Calculated properties

| Formula | System | Theory | Remark | Result |
|---|---|---|---|---|
| a 5-layer stack of WSe2 in AbA BcB CaC AbA BaB stacking | sites lettered from the bottom, anions in capitals | rev-vdW-DF2 | not checked against measurements | a (constrained to the monolayer lattice constant aML) 3.299 Å; Eb per interface 22.64 meV/Å²; dipole potential step (upper vacuum relative to lower vacuum) -160.0 mV; vertical 2D polarization (up is positive) -1.417 pC/m |
| 4-layer stack of BN in Ab Bc Ca Bc stacking | stacking notation starts at the bottom, capitals mark anions | r²SCAN+rVV10 | - | a (constrained to the monolayer lattice constant aML) 2.498 Å; dipole potential step (upper vacuum relative to lower vacuum) 123.2 mV; vertical 2D polarization (up is positive) 1.091 pC/m |
| vdW stack of 4 WS2 monolayers in AbA/BcB/AbA/BaB registry | stacking notation starts at the bottom, capitals mark anions | DFT-LDA | not checked against measurements | a (constrained to the monolayer lattice constant aML) 3.131 Å; dipole potential step (upper vacuum relative to lower vacuum) -0.8 mV; vertical 2D polarization (up is positive) -0.007 pC/m |
| stack of α-In2Se3-type In2S3 (fourfold side up), α-In2Se3-type In2S3 (fourfold side up) and α-In2Se3-type In2S3 (fourfold side down) (bottom to top) in AcBbA BaCcB CaAbC stacking | stacking notation starts at the bottom, capitals mark anions | DFT-LDA | not checked against measurements | a (constrained to the monolayer lattice constant aML) 3.824 Å |
| 4L MoSe2 (AbA/BcB/CbC/AcA) | stacking notation starts at the bottom, capitals mark anions | DFT-LDA | not checked against measurements | a (constrained to the monolayer lattice constant aML) 3.244 Å; dipole potential step (upper vacuum relative to lower vacuum) 0.0 mV; vertical 2D polarization (up is positive) 0.000 pC/m |
| parallel MoS2 bilayer whose stacking order changes from AbA BcB to AbA CaC as one layer slides over the other | compressed along the stacking direction at 4 GPa, stacking written bottom first, anions in caps | optB86b-vdW | not checked against measurements | a (constrained to the monolayer lattice constant aML) 3.161 Å; change in electrostatic potential difference across the slab (vacuum above minus vacuum below) 219.3 mV; 2D ferroelectric polarization (half the magnitude of the out-of-plane dipole change per area on switching) 0.971 pC/m; second-order 2D elastic constant C11 of a single sheet 138.8 N/m; second-order 2D elastic constant C12 of a single sheet 32.5 N/m |
| α-In2Se3 bilayer whose upper layer (4-fold side up) shifts laterally from BaCcB to CbAaC over an AbBcA lower layer (4-fold side down) | biaxial strain of -4%, stacking sequence read from the bottom up, capital letters denote anions | rev-vdW-DF2 | not checked against measurements; a layer's own planes slip at some shifts, so it may keep its form only by symmetry | strained lattice constant a (fixed at the isolated layer's value at this strain) 3.894 Å; change in electrostatic potential difference across the slab (vacuum above minus vacuum below) -43.6 mV; 2D ferroelectric polarization (half the magnitude of the out-of-plane dipole change per area on switching) 0.193 pC/m |
| 4-layer stack of H-MoTe2 in AbA BcB CaC BcB stacking | stacking notation starts at the bottom, capitals mark anions | DFT-LDA | not checked against measurements | a (constrained to the monolayer lattice constant aML) 3.465 Å; dipole potential step (upper vacuum relative to lower vacuum) -69.3 mV; vertical 2D polarization (up is positive) -0.614 pC/m |